Calculated properties

1. C diffusion along the Σ13 (431)[-111] symmetric tilt grain boundary in fcc Cu: RPBE (remark: the same calculation in r2SCAN missed its lab check) solute segregation energy from the preferred site in bulk copper (negative for binding) -0.61 eV
2. monoclinic ZrO₂(1̄11) hydroxylated to 4.5 bridged OH groups/nm², surface O atom (bonded to 2 Zr, and to Zr of the adsorbate; 0.4 Å below the adsorbate-free surface's top heavy atom) beside the adsorbed product of the step (O)2Zr(NEtMe)2* + H2O → (O)2Zr(NEtMe)(OH)* + HNEtMe (earlier: Zr(NEtMe)4 binds at O-H and loses NEtMe as HNEtMe, then the grafted group loses NEtMe as HNEtMe to another O-H), adsorbate coverage of 0.75 per nm²: r2SCAN ΔSCF on r2SCAN+rVV10 geometries (remark: its lab check passed, but had no case like this; the product may have lower forms) binding energy Eb of the oxygen 1s level with respect to the vacuum level of the surface without adsorbates (calibrated to one measured line) 534.24 eV, O 1s core-level shift with respect to the substrate line -0.42 eV, initial-state contribution to the substrate-referenced oxygen 1s binding-energy shift -0.50 eV, O 1s final-state shift vs. the substrate line 0.08 eV
3. silanol-terminated SiO₂ (α-cristobalite, (101) face) with 4.9 single ≡Si–OH sites per nm², surface O atom (bonded to Si, and to V of the adsorbate; 0.3 Å below the adsorbate-free surface's top heavy atom) beside the adsorbed product of the step O-VO(OiPr)2* + H2O → O-V(OH)2(OiPr)2* (earlier: VO(OiPr)3 binds at O-H and loses OiPr as iPrOH), adsorbate coverage of 0.61 per nm²: r2SCAN+rVV10 (remark: the product may have lower forms) interatomic distance between bonded O and Si atoms 1.62 angstrom, substrate–adsorbate bond distance d(O–V) 1.83 angstrom
4. bare Ta(110), C atom (in C3H9Si; bonded to 3 H and Si) of reacted SiHMe3 (split into C3H9Si (on Ta) and H (on Ta)), coverage 0.81 per nm²: RPBE ΔSCF on r2SCAN+rVV10 geometries (remark: its lab check passed, but had no case like this; other products may be lower) C 1s core-level binding energy relative to EF (calibrated against one experimental peak) 283.89 eV
5. monoclinic gallium oxide, Sr_Ga, charge +1, spin 1, on the Ga site with 6 O at a mean 2.00 Å, about Cs symmetry, nucleus: Ga with 4 O at 1.82 to 1.87 Å, 2.9 Å from the atom with the most spin, mean of 2 alike: PBEsol on HSE06 geometries (remark: a lower, rearranged state exists) nuclear quadrupole coupling constant (NQCC) of gallium-69 12.6 MHz, Voronoi spin population of the atom -0.003 electrons
6. orthorhombic Pmc2₁ MgZnO₂ with Al at 1.3×10²¹ cm⁻³ on 6.25% of Zn sites, ordered alloy, periodically repeated neutral dopants, lattice constants fixed at the undoped r2SCAN values, no SOC: r²SCAN (remark: not checked against measurements) free electrons per dopant 1
7. TiAlN₂ [I4₁/amd], bromine hopping between interstitial positions, Br on the N site with that atom kicked out in the ground state, along the fastest diffusion direction, in the (001) plane: RPBE + harmonic transition-state theory on rescaled r2SCAN geometries and vibrations (remark: not checked against measurements; the small cell strains the interstitial, raising its energy; the small cell strains the saddle, raising its energy; one saddle of the network is mostly a move of host atoms, with an assumed prefactor; a lower path may have been missed; most of the impurity would be trapped at vacancies, so a measured diffusivity would be lower) log₁₀[D(100 °C)/(m² s⁻¹)] -56.9, log₁₀[D(400 °C)/(m² s⁻¹)] -34.9, log₁₀[D(800 °C)/(m² s⁻¹)] -24.8, diffusion activation energy Q (from the slope of the Arrhenius plot at 400 °C) 3.65 eV, log₁₀[D₀/(m² s⁻¹)] at 400 °C -7.6
8. bare NiSi(010), in the setting Pnma, whose b is the shortest axis, C atom (bonded to H and 2 C, and to Ni of the surface) of intact adsorbed RuCp2, coverage 0.89 per nm²: RPBE ΔSCF on r2SCAN+rVV10 geometries (remark: not checked against measurements; the thin slab distorts; the surface is metastable, as it has a lower form; partly dissociated, with a bond stretched by over 18%) vacuum-referenced C 1s binding-energy shift (work function of the adsorbate-free surface added) vs. C bonded to H, 2 C and Ru in gas-phase bis(cyclopentadienyl)ruthenium -1.30 eV
9. one adsorbed B atom on an Nb(110) substrate: GGA-PBEsol (remark: the same calculation in r2SCAN+rVV10 missed its lab check on barriers; the adatom is metastable, as it's lower once it enters or rearranges the surface; it may sink or react before it hops) activation energy for adatom hopping along the easiest direction 1.199 eV
10. Si-Si bond oxidation by H₂O₂ in water (silicon cluster model SiH₂(SiH₃)-SiH₃), 2 additional explicit water molecules, 1 M etchant, stepwise oxidation, alternative to the lowest pathway found: ωB97M-V/SMD//B3LYP-D4 (remark: this method missed its lab check; a structure keeps a stray imaginary mode) ΔG‡ at 25 °C (maximum rise in G from the reactants or any prior minimum) 123.1 kJ mol⁻¹
11. scission of SiH₃N(CH₃)₂* into N(CH₃)₂* and SiH₃* on Si-terminated MoSi₂ (112) in its tetragonal form, precovered with 8.1 CO per nm², simulation cell of 1.24 nm² in the surface plane: r2SCAN+rVV10//rev-vdW-DF2 (remark: the same calculation in rev-vdW-DF2 missed its lab check on clean surfaces' barriers; the layer has a lower arrangement that the search missed; the surface itself rearranges; counts from the reactant's rearranged layer; the top may be too high, as its layer is in a higher form than the reactant's; may include a further rebuilding of the surface; it binds differently on the clean surface) transition-state destabilization relative to the clean surface, both energies referenced to the gas (positive = less stable) 2.78 eV
12. the reaction CH3CH2I* → C2H5* + I* on Rh(111) precovered with 1.9 acac per nm², 1.57 nm² cell, acac: acetylacetonate: harmonic transition-state theory on r2SCAN+rVV10//rev-vdW-DF2 (remark: the same calculation in rev-vdW-DF2 missed its lab check on clean surfaces' barriers; the slab's lower magnetic state isn't used) log10 of the forward rate coefficient in s⁻¹ at 200 °C 9.5, log10 of the forward rate coefficient in s⁻¹ at 300 °C 10.1, log10 of the forward rate coefficient in s⁻¹ at 400 °C 10.5, base-10 logarithm of the per-site reverse rate constant in s⁻¹ at 300 °C and unit coverages -4.2
13. adsorbed NiCl on NiAl(110) (mixed Al/Ni termination, Cl precoverage 7.5 nm⁻²), simulation cell of 0.94 nm² in the surface plane: rev-vdW-DF2 nearest-neighbor distance from adsorbate Ni to surface Ni 2.27 angstrom, d(Ni_ads–Al_surf), shortest 2.32 angstrom, d(Ni–Cl) in the adsorbate 2.07 angstrom
14. indium zinc oxide (amorphous, 5 In per 1 Zn), O atom (bonded to 4 In; 3.62 Å from the defect) at interstitial H (charge -1; as a hydroxyl; nearest metals In at 2.6 Å, In at 2.8 Å, In at 2.8 Å, In at 2.8 Å and In at 2.8 Å): r²SCAN (remark: such values missed their lab check; a learned potential made the glass; it may ionize in a larger cell; metals trap two of the electrons, and in HSE06 such forms are almost never as stable as charge +1; includes a lasting rearrangement of the glass) ¹⁷O NMR quadrupolar coupling parameter C_Q 2.50 MHz, EFG tensor asymmetry 0.49
15. Pt_5 on hydroxylated monoclinic HfO₂(1̄11) (2.3 terminal, 2.3 bridging OH per nm²), most stable cluster geometry obtained, surface reaction not included: rev-vdW-DF2 (remark: the same calculation in r2SCAN+rVV10 missed its lab check; rests on an intact structure that is metastable against reacting with the surface; the flat form isn't level) reaction energy for dissociation into adsorbed fragments of 3 and 2 atoms 2.34 eV
16. SiO₂/4H-SiC structure with polar interfaces, C atom (bonded to 3 Si at 1.79 to 1.80 Å; 2.3 Å from the defect's centre; 1.0 Å into the 4H-SiC from the interface at the Si face (0001) of 4H-SiC) at a Si vacancy with added 3 H (charge -1; 3.4 Å into the 4H-SiC from the interface at the Si face (0001) of 4H-SiC) in a stack: PBEsol ΔSCF on HSE06 geometries (remark: atoms' shifts narrowly missed their lab check; one small model of the interface) C 1s core-level shift (CLS) referenced to the average binding energy inside the 4H-SiC with the defect absent -1.71 eV, ΔE_init(C 1s) relative to the mean binding energy inside defect-free 4H-SiC -1.78 eV, screening term in ΔEB(C 1s), with the mean line inside the defect-free 4H-SiC taken as zero 0.07 eV
17. the reactant complex of the gas-phase abstraction MoHCp(CO)3 + O → MoCp(CO)3 + OH, triplet: ωB97M-V//ωB97X-D3(BJ) (remark: not checked against measurements) enthalpy minus the summed enthalpies of the isolated reactants, all at 298 K -121.7 kJ mol⁻¹
18. 4H-silicon carbide [P6₃mc], (O_C + O_C) complex, 4H polytype, charge -1, C1 symmetry, local vibrational mode: the only one found about its light atoms, in a phonon gap: HSE06 at r2SCAN's lattice (remark: its lab check passed, but had no case like this) harmonic vibrational frequency 688 1/cm
19. N₂H₄ adsorption on clean Ia-3 In₂O₃(111), adsorbed without dissociation, 0.56/nm²: r2SCAN+rVV10 length of the shortest adsorbate-to-surface N-In bond 2.44 angstrom, maximum adsorption-induced N–N bond length change 0.009 angstrom, largest change in nitrogen-hydrogen bond length on adsorption 0.008 angstrom
20. aqueous 1:1 reaction of [Mn(H₂O)₆]³⁺ with the HPO₄²⁻ anion yielding [Mn(H₂PO₄)(OH)(H₂O)₄]⁺ plus H₂O, ligand, in any protonation state: phosphate: PBE0-D3(BJ)/SMD//B3LYP-D4 with 12 explicit outer waters (remark: the same calculation in ωB97M-V/SMD missed its lab check; the method's mean absolute error on like measurements is 3.3 log units) log10 of the association constant at 25 °C 9.9
21. c-silicon, (Al_Si + Crᵢ) complex, most favourable atomic arrangement for each defect charge: DD-r2SCAN minimum eigenvalue of the elastic dipole tensor P(q = +1), electron chemical potential at the VBM (positive for a defect that expands the host) 4.3 eV, intermediate principal value of the elastic dipole tensor (positive = expansive) for charge state +1, Fermi level at the VBM 7.3 eV, highest elastic dipole principal value for the defect with charge +1, Fermi level at the top of the valence band (expansion positive) 10.6 eV
22. rutile-phase GeO₂ (space group P42/mnm) with 6.25% of the Ge atoms replaced by Ti (2.2×10²¹ cm⁻³), periodically repeated neutral dopants, lattice constants fixed at the undoped r2SCAN values, no SOC: LAK on r2SCAN geometries (remark: not checked against measurements) band center of the second-lowest Ti d-derived conduction-band level relative to E_VBM 5.93 eV, minimum energy of the second-lowest Ti d band within the conduction band, measured from the valence-band edge 5.36 eV, top of the second-lowest Ti d level in the conduction band above the valence band edge 7.10 eV, occupancy of the next-lowest Ti d level in the conduction band 0.0 %, on-site Ti contribution to the second-lowest Ti d state in the conduction band 43 %
23. ordered Ga₀.₅Al₀.₅Sb [P4̄m2], Siᵢ, atomically ordered alloy, growth limit most favourable to defect formation, silicon chemical potential of 0 eV measured from the element: r2SCAN+rVV10 with HSE06 band edges (remark: a lower state may be missing; the defect may not keep this charge in a larger cell; not checked against measurements) charge-state +3 formation energy (EF at the VB maximum) 2.98 eV
24. one Br atom on suspended monolayer hexagonal BN with a tetravacancy of one B and its three bonded neighbours: transition-state theory on r2SCAN+rVV10 (remark: not checked against measurements; bonds of the sheet break open; rough, by a factor of ten or more; no tunnelling) log_10[k(25 °C)/s⁻¹] for crossing the sheet-penetration barrier from the site where it lands -14.5, lg A for crossing the sheet from the landing state, 25 °C, A in s⁻¹ 11.5, log_10[k(400 °C)/s⁻¹] for crossing the sheet-penetration barrier from the site where it lands 0.1, lg A for crossing the sheet from the landing state, 400 °C, A in s⁻¹ 11.6